DFT results

Formula; Symmetry; System; Method; Remark; Result
borophosphosilicate glass with three B and two P to 14 Si (modelled as Si28B6P4O75); -; reaction Si-O + HF → Si-F + H-O of one molecule with one Si-O bond, at one 1.61 Å bond picked as typical, with the attacked Si bonded to 4 O, and the leaving O to 2 Si at an angle of 137° to the bond; PBE0-D3(BJ) on r2SCAN+rVV10 geometries; "the same calculation in r2SCAN+rVV10 missed its lab check on reaction energies; the glass is a bond-switching model"; E(product) − E(empty glass) − E(free molecule) -0.03 eV
CH2CCHC* on O-precovered Ru(0001), 9.8 O nm⁻²; -; slab area 1.02 × 10⁻¹⁴ cm² per cell; optB88-vdW//rev-vdW-DF2; "the same calculation in rev-vdW-DF2 missed its lab check on clean surfaces; the layer rearranges into a higher form than its reference, and a lower one may exist"; "formation energy w.r.t. CH4(g) + H2(g) 5.05 eV; weakening of adsorption relative to the clean surface (positive if weaker) 1.57 eV"
low quartz (SiO2); -; As incorporated on the Si sublattice neighboring interstitial O, ground-state structure at each charge state q; r2SCAN; not checked against measurements; "relaxation volume (charge state -1, electron reservoir at the VBM) 31.0 Å^3; relaxation volume in charge state -1 with the Fermi level at the conduction band minimum 16.1 Å^3; sensitivity of the defect formation energy to biaxial tensile strain in the (001) plane, charge state -1, electron chemical potential at the VBM -191 meV/%; dE_f/dε for uniaxial stress ∥ [100] (ε > 0 in tension, q = -1, E_F = E_VBM, min. over orientations) -109 meV/%; strain coefficient of the formation energy (tension positive) for uniaxial loading along [100] with free lateral relaxation, most positive over orientations, charge -1, Fermi level at E_V -61 meV/%"
zinc-blende ZnSe; F-43m; interstitial H, in the lowest form on its migration path; HSE06; not checked against measurements; "relaxation volume (charge state +1, electron reservoir at the VBM) 16.0 Å^3; relaxation volume in charge state +1 with the Fermi level at the conduction band minimum 27.5 Å^3"
bare amorphous InGaZnO4; -; C atom (bonded to O and W, and to O of the surface) of intact adsorbed W(CO)6, coverage 0.86 per nm²; HSE06 ΔSCF on r2SCAN+rVV10 geometries; "its lab check passed, but had no case like this; one small patch, and a learned potential made the glass; a bond of the surface opens; less sure, as electrons probably drifted into a level that the hole pulls down"; C 1s binding energy (referenced to the vacuum level of the adsorbate-free surface, calibrated to one measured line) 294.02 eV
amorphous In-Ga-Zn oxide (In:Ga:Zn = 1:1:2); -; "Zn atom (bonded to 4 O; 3.71 Å from the defect) at interstitial H (charge +1; as a hydroxyl; nearest metals Zn at 2.2 Å, Zn at 2.4 Å, Zn at 2.5 Å, Ga at 2.5 Å and In at 2.7 Å)"; r2SCAN; "such values missed their lab check; a learned potential made the glass"; "⁶⁷Zn C_Q 8.7 MHz; quadrupolar asymmetry 0.74"
amorphous oxide with a metal composition of In:Ga:Zn = 2:1:1; -; "Zn atom (bonded to 3 O; to 4 O without the defect; 2.58 Å from the defect) at an O vacancy holding two H (charge +2; as one H on metal and a hydroxyl; the missing O was bonded to 2 In and 2 Zn; nearest metals Zn at 1.9 Å, In at 2.2 Å, In at 2.2 Å, Zn at 2.6 Å and Zn at 3.5 Å)"; HSE06 on r2SCAN geometries; "such values missed their lab check; a learned potential made the glass"; ⁶⁷Zn C_Q 58.1 MHz
sinoite (Si2N2O); -; B incorporated on the Si sublattice, charge -1, atom: Si with 1 O at 1.63 Å and 3 N at 1.71 to 1.74 Å, 2.8 Å from the defect; r2SCAN; -; "ground-state partial charge on silicon from Bader analysis 3.12 e; change in Si Bader charge relative to the perfect crystal -0.01 e"
the gas-phase reaction ReBr3 → ReBr2 + Br; -; -; ωB97M-V//PBE0-D3(BJ); -; "DH_298 (bond dissociation enthalpy) 249.6 kJ mol⁻¹; Gibbs free energy of reaction at 298 K and 1 bar 218 kJ mol⁻¹; Gibbs free energy of reaction at 500 K and 1 bar 195 kJ mol⁻¹; Gibbs free energy of reaction at 700 K and 1 bar 173 kJ mol⁻¹"
single gas-phase pair of neutral Sr and Au atoms; -; lowest-lying state found, measured from the free-atom dissociation limit; scalar-relativistic LDA; not checked against measurements; "two-body interaction energy at 1.4 Å separation 40.42 eV; two-body interaction energy at 1.5 Å separation 25.75 eV; two-body interaction energy at 1.6 Å separation 16.03 eV; two-body interaction energy at 1.8 Å separation 5.286 eV; two-body interaction energy at 2 Å separation 0.434 eV; two-body interaction energy at 2.2 Å separation -1.795 eV"
single Pt atom on freestanding 1H-WSe2 monolayer with an Se divacancy formed by removing the top and bottom Se atoms of one column; -; -; HSE06+rVV10 on r2SCAN+rVV10 geometries; "not checked against measurements; the saddle is unconfirmed; assumes that the spin changes freely; leaving the opening costs more"; through-plane migration barrier across the sheet from the landing site 2.12 eV
gaseous PdOBr⁺; -; cation of: bromooxopalladium; ωB97M-V//ωB97X-D3(BJ); "a ground state's spin is unsure; spin-contaminated"; lowest-energy spin multiplicity 3
S substituting for Al at the Σ3 (112)[1-10] symmetric tilt grain boundary in CsCl-type IrAl; -; one solute atom per 0.88 nm²; r2SCAN; not checked against measurements; "solute-induced change in the work of separation per solute atom in the Rice-Wang model, lowest-energy site on either fracture surface (negative = embrittling) -2.55 eV; W_sep(segregated) − W_sep(clean), solute at the lowest-energy site on either fracture surface -0.47 J m-2; segregation energy at the free surface for the solute in its preferred site on either fracture surface, zero at a substitutional site in bulk IrAl (negative = segregates) -4.34 eV"
gaseous Ni(C2Me2)(CO)3⁺; -; doublet, cation of: (2-butyne)tricarbonylnickel; ωB97X-D3(BJ); -; "min. Ni-C distance (centre to ligand) 1.966 Å; longest center-to-ligand Ni–C distance 2.100 Å; narrowest C–Ni–C angle 99 °; maximum bond angle θ(C-Ni-C) 111 °; smallest C-Ni-C2Me2 angle 110 degrees; largest C-Ni-C2Me2 angle 117 degrees"
beta-Si3N4; -; Nb incorporated on the Si sublattice, μ_tot(q = -3) = 0 μB, μ_tot(q = -4) = 1 μB, q = -3 in a metastable atomic configuration; HISS; "one charge is never the lowest (negative U); an unsure charge correction; this method missed its lab check"; "charge-state transition level (3-/4-) referenced to the VBM 5.45 eV; charge-state transition level (3-/4-) under the CBM 1.18 eV"
gaseous MnCp; -; name: (cyclopentadienyl)manganese; ωB97X-D3(BJ); -; Mn(center)–C(ligand) distance 2.388 Å
gaseous MnI; -; name: manganese monoiodide; ωB97M-V//ωB97X-D3(BJ); -; "Mn-centred 4s character of the orbital holding the additional electron in the structurally relaxed anion 77 %; I-centred 5p character of the orbital holding the additional electron in the structurally relaxed anion 10 %; Mn-centred 3d character of the orbital holding the additional electron in the structurally relaxed anion 6 %; proportion of the added electron's orbital lying outside the occupied shells of the free atoms at the optimized anion geometry 6 %; root-mean-square orbital radius r_rms of the excess electron (relaxed anion) 2.3 Å"
bare Mo(110); -; "C atom (in CH3; bonded to 3 H, and to 3 Mo of the surface) of the adsorbed product of the step OMe* → O* + CH3* (earlier: OMe is adsorbed alone), coverage 0.89 per nm²"; RPBE ΔSCF on r2SCAN+rVV10 geometries; the product may have lower forms; binding energy E_b of the carbon 1s level with respect to the Fermi energy after calibration to one experimental line 284.18 eV
polar orthorhombic (Pca21) Hf0.5Zr0.5O2 with Ce on 6.25% of the cation sites; -; (111) film at -1% biaxial strain, one quasi-random Hf15Zr15Ce2O64 cell, uniform polarization reversal through the tetragonal structure; HSE06 on r2SCAN+rVV10 geometries; not checked against measurements; ΔE_sw (switching barrier) 49.7 meV per formula unit
the gas-phase reaction MoH2Cp2 + C6H5OH → MoH(OC6H5)Cp2 + H2; -; "second reactant: a molecular model of a phenolic hydroxyl; surface modeled: an oxidised carbon mask, or a resist"; PW6B95-D3(BJ)//ωB97X-D3(BJ); not checked against measurements; Δ‡H at 298 K (singlet PES, referenced to separated reactants) 159.7 kJ mol⁻¹
*CH3CH2NHCH3 → *CH3CHNHCH3 + *H over Ir(111); -; -; r2SCAN+rVV10//rev-vdW-DF2; not checked against measurements; ΔE_rxn (species adsorbed separately) -0.44 eV
o-HfO2; Pca21, no. 29; Y incorporated on the Hf sublattice, net spin moment: 1 μB for charge 0, 0 μB for charge -1; DD-r2SCAN; "the same atoms are lower as another defect; such values missed their lab check"; "E_em for electron capture at q = 0 (vertical, if radiative) 4.52 eV; vertical photoionisation energy for hole release from charge state 0 2.36 eV"
gaseous NbF4(OMe); -; -; PBE0-D3(BJ); -; "shortest Nb-F bond length (center to ligand) 1.848 Å; longest niobium-fluorine distance from centre to ligand 1.877 Å; Nb-O bond length (central atom to ligand) 1.845 Å; intrinsic atomic orbital charge on the central Nb 2.10 e; QTAIM charge on the central Nb 3.05 e"
solid C12H26Br2GeN2 (SMILES CC1C(C)[N](C(C)(C)C)[Ge]([Br])([Br])[N]1C(C)(C)C); -; molecular crystal, SG P21/c, 4 f.u./primitive cell, hypothetical packing from the Si analog, disordered structure modeled as ordered; rev-vdW-DF2; "this method missed its lab check on differences between like compounds; this functional's sublimation energies depend on the pseudopotentials"; "energy of sublimation in the static-lattice approximation 103.1 kJ mol⁻¹; heat of sublimation at 298 K (approximated as static energy − 2RT) 98.2 kJ mol⁻¹; ΔE (crystal → unrelaxed gas-phase molecules) 106.0 kJ mol⁻¹; single-molecule energy change on optimisation in vacuo from the solid-state geometry -2.9 kJ mol⁻¹"